Simulation summary

Formula, Symmetry, System, Theory, Result
Mn3Co4, R-3m, -1% biaxial strain in the (0001) plane, LDA, a-axis length 2.369 Å; unit-cell parameter c 41.55 Å; mass density 9.881 g cm⁻³; average distance from each atom to its closest neighbor 2.369 Å; min. Co–1NN distance 2.369 Å; d_max from Co to its first coordination shell 2.437 Å
Cd3SeTe2, P3m1, +1% uniaxial strain along [0001], r²SCAN, a-axis length 4.523 Å; unit-cell parameter c 22.51 Å; mass density 5.591 g cm⁻³; average distance from each atom to its closest neighbor 2.752 Å; min. Te–1NN distance 2.814 Å; d_max from Te to its first coordination shell 2.856 Å
orthorhombic Nb2W3, Fmmm, under biaxial strain of -3% in the (001) plane, GGA-PBEsol, a-axis length 3.094 Å; lattice parameter b 4.367 Å; unit-cell parameter c 23.37 Å; mass density 15.51 g cm⁻³; average distance from each atom to its closest neighbor 2.676 Å; min. W–1NN distance 2.676 Å
hexagonal NbMoN2, P-6m2, -, GGA-PBEsol, a-axis length 2.932 Å; unit-cell parameter c 5.447 Å; mass density 8.881 g cm⁻³; average distance from each atom to its closest neighbor 2.165 Å; min. Mo–1NN distance 2.157 Å; d_max from Mo to its first coordination shell 2.157 Å
trigonal Al4Se3S, P3m1, under biaxial strain of +0.8% in the (0001) plane, PBE+D3(BJ), a-axis length 3.713 Å; unit-cell parameter c 16.05 Å; mass density 3.265 g cm⁻³; average distance from each atom to its closest neighbor 2.426 Å; min. Se–1NN distance 2.447 Å; d_max from Se to its first coordination shell 2.448 Å
CrCuPb2Bi, P42/mnm, -, GGA-PBE, a-axis length 12.23 Å; unit-cell parameter c 3.361 Å
orthorhombic NbMoRuCo, Pmmm, under biaxial strain of -2.4% in the (001) plane, GGA-PBE, a-axis length 3.628 Å; lattice parameter b 3.827 Å; unit-cell parameter c 4.092 Å; mass density 10.20 g cm⁻³; average distance from each atom to its closest neighbor 2.637 Å; min. Co–1NN distance 2.637 Å
orthorhombic CsAlSeTe, Fmmm, -, GGA-PBE, a-axis length 6.994 Å; lattice parameter b 12.42 Å; unit-cell parameter c 13.16 Å; mass density 4.257 g cm⁻³; average distance from each atom to its closest neighbor 2.772 Å